DFT results

DFT-PBEsol gives the (100) surface of Zr4PtCu in I422 (6.6 Å film) a WF of 3.4 eV.

vdW-DF gives VPt₃S₄Se₄ in No. 6 a largest local spin magnetic moment μ_spin of 1.150 μB.

DFT (LDA) gives the (110) surface of Ir₂ZnAl in No. 225 (slab thickness = 10.6 Å) a calculated energy band gap of 0.0 eV.

DFT (LDA) predicts that a neutral selenium monovacancy (next to 1 Cd and 3 Mg) in ordered Mg₀.₂Cd₀.₄Zn₀.₄Se in No. 160 (40-atom cell, chemical potentials of the pure elements) (remark: doubtful: it includes the strain energy of another functional's geometry) has a formation energy E_f of 3.4 eV.